DFT results

At the DFT (r2SCAN) level, Sc2Co3Ru in R-3m shows a reflectance (450 nm) of 61 %, a reflectance (550 nm) of 60 %, a reflectance (633 nm) of 59 % and a reflectance (650 nm) of 60 %.

At the DFT (r2SCAN) level, TaMo15 in Pm-3m (remark: metallic, and in good metals electrons carry most of the heat) shows a bulk over shear modulus of 2.18, a longitudinal sound speed of 6.37 km/s, a transverse sound speed of 3.40 km/s, a mean sound speed of 3.80 km/s, a Debye temperature of 451 K and a minimum lattice thermal conductivity of 1.2 W/(m K).

At the r2SCAN+U level, Fr2NaNiF6 in I4/mmm shows a magnetisation of 0.068 T.

At the r2SCAN+rVV10 level, C12H23PSe in P-1 shows a hole mass (along b) of 2.4 m_e and a hole mass (at 3° from a) of 26 m_e.

At the r2SCAN+rVV10 level, VSbSe4 in C2/m shows a volume of 24 Å³/atom.

According to DFT (r2SCAN), CaRh4In8 in I4/mmm has a unscreened plasma energy of free electrons of 4.07 eV, a least unscreened plasma energy over polarisations of 3.35 eV, a lowest plasmon of 12.48 eV, a plasmonic quality −ε1/ε2 at 633 nm of 0.21, a sunlight absorbed by an opaque piece of 41 % and a daylight through a 10 nm film of 40 %.

At the DFT (r2SCAN) level, scheelite-type CaWO4 shows a field gradient Vzz (Ca) of -1.27 ×10²¹ V/m², a field gradient's asymmetry (Ca) of 0.00, a quadrupole coupling size (Ca) of 1.25 MHz, a highest NQR line (Ca) of 0.268 MHz, a field gradient Vzz (W) of 15.6 ×10²¹ V/m² and a field gradient's asymmetry (W) of 0.00.

At the DFT (r2SCAN) level, Ca2Ni5Cu5 in Pmmm shows a log moment slope with log volume of 4.65 and a hydrostatic bulk modulus of 123 GPa.